Task: estimate the HSE06 result for Cr at the Hf position in monoclinic hafnium dioxide (charge -2, spin 2, about C1 symmetry, nucleus: Hf with 7 O at 2.04 to 2.28 Å, 3.48 Å from the atom with the most spin, mean of 2 alike) (remark: hardly checked against measurements for such a metal; the isotropic part lacks core polarization).
Answer: smallest-magnitude principal value of the ¹⁷⁷Hf hyperfine tensor 1.41 MHz, ¹⁷⁷Hf A-tensor eigenvalue of intermediate magnitude 1.46 MHz and ¹⁷⁷Hf A-tensor eigenvalue of largest magnitude 1.71 MHz

Q: What does rev-vdW-DF2//r²SCAN+rVV10 give for an inhibitor layer of 1-hexyne (bound by BuCCH → C6H9* + ½ H2) on Mo(110) (clean surface) (lateral cell area: 1.54 nm²) (remark: r2SCAN+rVV10 missed its lab check on layers' densities and losses)?
A: The θ_sat, until sites run out or further molecules gain over 2.0 eV less than the first is 5.9 molecules per nm².

Q: What does BEEF-vdW on rescaled rev-vdW-DF2 geometries give for inward diffusion of N at the Pt(111) surface (2.1 N atoms/nm², from its most stable site on the surface to that up to 2.15 Å deep)?
A: The overall activation energy (no ZPE) is 0.83 eV.

Task: estimate the PW6B95-D3(BJ)//ωB97X-D3(BJ) result for an intermediate of the gas-phase ligand exchange IrCp(CO)2 + AlH3 → IrH(CO)2 + AlH2Cp (S = 0, new bonds formed and old bonds not yet broken) (remark: not checked against measurements).
Answer: ΔH_298 with respect to the isolated reactants -62.4 kJ/mol

Q: What does r2SCAN give for an In atom (neighbours O at 2.08, 2.09, 2.13, 2.20 and 2.27 Å; nearest metal Zn at 3.11 Å; 2.35 Å from the defect) at an O vacancy (charge +2; the missing O was bonded to 3 In and 1 Zn; nearest metals In at 2.2 Å, In at 2.4 Å, Zn at 2.5 Å, In at 2.5 Å and Zn at 3.1 Å) in a-InGaZnO₄ (remark: such values missed their lab check, which had only other elements; a learned potential made the glass)?
A: The nuclear quadrupole interaction constant C_Q(¹¹⁵In) is 193 MHz and the EFG asymmetry parameter η is 0.13.

Task: estimate the PBE0-D3(BJ)//ωB97X-D3(BJ) result for the TaH₂ + Cl channel of gas-phase TaH₂Cl dissociation (remark: not checked against measurements; a ground state's spin is unsure).
Answer: dissociation energy at 0 K 5.19 eV

Q: What does r²SCAN+rVV10 give for a 3-atom Au cluster on 4H-SiC(0001), with one H on each top Si atom (lowest form found, including any reaction with the surface) (remark: this method missed its lab check; it reacts with the surface, and a lower structure may well be missing)?
A: The island binding energy per atom with respect to well-separated adatoms (> 0 if bound) is 1.01 eV, the E_form per atom (vs. bulk metal) is 1.53 eV and the average energy per atom needed to remove all atoms of the cluster from the surface to vacuum as free atoms is 2.29 eV.

Task: estimate the PW6B95-D3(BJ)//ωB97X-D3(BJ) result for the gas-phase reaction WCl5 + B(OH)(OSiH3)2 → W(OB(OSiH3)2)Cl4 + HCl (second reactant: a molecular model of boron's hydroxyl; surface modeled: silica) (remark: not checked against measurements; strong spin-orbit coupling is left out).
Answer: enthalpy of activation at 298 K (doublet pathway, from separated reactants) 13.9 kJ/mol

Task: estimate the HSE06 (partly with r²SCAN force constants) + T-matrix result for Al at an interstitial site in beta-silicon nitride (defect charge of +3) (remark: not checked against measurements; the defect's scattering is probably a little low; a weak resonance can come from the cell's size; this method makes the pure crystal's conductivity far too high).
Answer: resonance frequency for phonon scattering 3.9 THz

Task: estimate the r²SCAN ΔSCF on r²SCAN+rVV10 geometries result for a Zr atom (in C11H24N3Zr; bonded to 3 N and 5 C, and to O of the surface) of reacted ZrCp(NMe2)3 (turned into C11H24N3Zr (with H from the slab, on O)) on OH/H-terminated Si(100)-(2×1) (one of each per dimer, all OH on the same side of the dimer row) (surface concentration Γ = 0.85 nm⁻²) (remark: not checked against measurements; other products may be lower; less sure for a transition metal in a compound).
Answer: initial-state part of the Zr 3d5/2 shift (relative to Zr bonded to 3 N and 5 C in gaseous ZrCp(NMe2)3) 1.08 eV

Task: estimate the r²SCAN+rVV10 result for a top Co atom (originally bonded to 5 Cl) carrying 2 NH3 on CoCl2(10-14) (1.49 nm² cell).
Answer: Bader charge of the Co atom 1.25 e, combined Bader charge of the ligands 0.22 e, displacement of the Co atom toward the vacuum 0.29 Å, shortest Co–surface bond length 2.38 Å and CN of Co to the surface (remaining bonds, excluding ligands) 4

Task: estimate the PBEsol ΔSCF on r²SCAN+rVV10 geometries result for a surface Ta atom (bonded to 5 N, and to C of the adsorbate; 0.5 Å below the adsorbate-free surface's top heavy atom; one of 2 alike) beside reacted InMe3 (split into CH3In (on Ta) and 2 × CH3 (on Ta)) on bare, distorted (100) surface of cubic TaN (surface concentration Γ = 0.65 nm⁻²) (remark: its lab check passed, but had no case like this; the thin slab distorts; the surface is metastable, as it has a lower form; the slab is probably too thin, so it may be 0.4 eV off; its calibration, in a metal, may not carry over; other products may be lower).
Answer: tantalum 4f7/2 electron binding energy below the Fermi level after calibration against a single experimental peak 23.63 eV

Q: What does PBEsol on rescaled r²SCAN geometries give for a free-standing 0.46 nm diameter [100] nanowire of Al3Ti [I4/mmm] (D022 structure, 4 atoms per repeat, as Al3Ti, 300 K, current along the wire) (remark: not checked against measurements; functionals differ widely on its moments; very sensitive to the Fermi level)?
A: The ballistic conductance is 2.44 G₀, the Sharvin conductance per unit cross section G_Sh/A is 1.16 ×10¹⁵ S/m², the ballistic conductance per area normalized to the bulk value is 2.11, the bulk-normalized conductivity (CRTA, same τ as bulk) is 1.34 and the relative contribution of the majority spin channel to the total ballistic conductance is 40 %.

Task: estimate the ωB97X-D3(BJ) result for the activated complex through which NbBr₅ and AlH₃ exchange ligands in the gas phase to form NbHBr₄ and AlH₂Br (spin multiplicity 1, reaction step 2/2).
Answer: modulus of the imaginary frequency ω‡ 149 cm-1, niobium–aluminum interatomic distance for the additional bond joining the reactants 3.16 Å, Mayer bond order (MBO) of the additional Nb–Al bond linking the reactants 0.23, bromine–aluminum interatomic distance for the additional bond joining the reactants 2.87 Å, Mayer bond order (MBO) of the additional Br–Al bond linking the reactants 0.22 and Hirshfeld partial charge summed over the first reactant's atoms 0.09 e

Task: estimate the HISS result for H at an interstitial site in 2H-aluminum nitride (spin magnetic moments of 0 and 1 μB in charge states +1 and 0, respectively, metastable in charge state 0) (remark: one charge is never the lowest (negative U); from an extrapolated curve; such barriers missed their lab check, and real ones can be far lower).
Answer: E_b,n (classical, CC diagram, q = +1 before capture) 0.05 eV, Marcus-theory energy barrier to electron capture, initial charge +1 0.08 eV and Marcus activation energy for hole capture by the defect in charge state 0 2.29 eV

Task: estimate the ωB97M-V/SMD//B3LYP-D4 result for the intermediate in the aqueous oxidation of the Si-C bond of Si(OH)3-CH3 (a cluster model of a low-k organosilicate) by H2SO5 (3 further explicit waters, etchant at 1 mol/L, its parts already together, multistep oxidation; at this point: adduct).
Answer: Wiberg bond order between the central Si and the leaving C 0.78, IAO atomic charge at the Si centre 1.78 e and q_IAO(leaving C) -0.93 e

Task: estimate the r²SCAN ΔSCF on r²SCAN+rVV10 geometries result for a surface Ru atom (bonded to 9 Ru, and to O of the adsorbate; 1.2 Å below the adsorbate-free surface's top heavy atom) beside intact adsorbed acetylacetone (enol) on Ru(0001) slab with an ordered (2×2) overlayer of O adatoms in threefold hcp positions (¼ monolayer) (surface concentration Γ = 0.99 nm⁻²) (remark: its lab check passed, but had no case like this).
Answer: ruthenium 3d5/2 electron binding energy below the Fermi level after calibration against a single experimental peak 279.71 eV, Ru 3d5/2 relative binding energy (substrate line set to zero) -0.28 eV, Ru 3d5/2 CLS in the initial-state approximation, relative to the substrate peak -0.23 eV and final-state contribution to the Ru 3d5/2 core-level shift relative to the substrate peak -0.05 eV

Task: estimate the ωB97X-D3(BJ) result for gaseous COI2⁻ (doublet, anion of: diiodooxocarbon).
Answer: r(C-O) 1.145 Å, center-to-ligand C-I separation 2.630 Å, I-C-I bond angle 121 deg and θ_I-C-O 119 deg

Task: estimate the r2SCAN result for Br at the O position in alpha-aluminium oxide (spin magnetic moments of 1 and 2 μB in charge states +4 and +3, respectively, metastable in charge state +3) (remark: it has rearranged away from the named sites; one charge is never the lowest (negative U); the spin is unsure; a lower electronic state was found; an unsure charge correction; such values missed their lab check).
Answer: 0 K emission peak width (FWHM) for capture of a CBM electron by the +4 charge state 0.79 eV

Q: What does B2GP-PLYP-D3(BJ)//ωB97X-D3(BJ) give for the Mn(CO)⁻ + CO channel of dissociative attachment to Mn(CO)₂ in the gas phase (remark: not checked against measurements; spin-contaminated)?
A: The reaction threshold energy from thermochemistry at 0 K is 0.51 eV.

Task: estimate the detailed balance with unit sticking on rev-vdW-DF2 result for SiH₃N(CH₃)₂ adsorbed on the Si-terminated CoSi₂(111) surface (remark: this method missed its lab check on binding energies).
Answer: log10(k_d/s⁻¹) for desorption at 200 °C 8.4, log10(k_d/s⁻¹) for desorption at 300 °C 10.0 and log10(k_d/s⁻¹) for desorption at 400 °C 11.1

Q: What does dielectric-dependent range-separated hybrid r²SCAN give for coplanar O_Te–V_Te defect pair in 2D 2H-MoTe₂ (free-standing monolayer) (remark: the defect holds the carrier little better than the perfect sheet does; such values missed their lab check)?
A: The E(-/2-) - E_VBM is 2.23 eV, the E_CBM - E(-/2-) is -0.33 eV and the ε(-1/-2) − E_vac is -3.17 eV.

Task: estimate the r2SCAN result for missing O atom near the interface of amorphous SiO₂ with amorphous InGaZnO₄ (4.1 Å from interface 1 in a-SiO₂, coordinated by 2 Si) (remark: one site in one model; one charge is only metastable; not converged with the cell's size; the same calculation in HSE06 missed its lab check).
Answer: Fermi level above the amorphous InGaZnO₄ VBM at which charge states +2 and +1 have equal formation energy 2.31 eV, Fermi level above the amorphous InGaZnO₄ VBM at which charge states +2 and 0 have equal formation energy 2.11 eV and Fermi level above the amorphous InGaZnO₄ VBM at which charge states +1 and 0 have equal formation energy 1.91 eV

Task: estimate the DD-r²SCAN result for interstitial Si in alpha-quartz SiO2 [P3221] (net spin 0 μB at charge +4 and 1 μB at charge +3, in a metastable form at charge +3) (remark: one charge is never the lowest (negative U); an unsure charge correction; one vibration describes it poorly; from an extrapolated curve; such values missed their lab check).
Answer: Huang–Rhys factor in charge state +3, starting from the geometry of charge state +4 160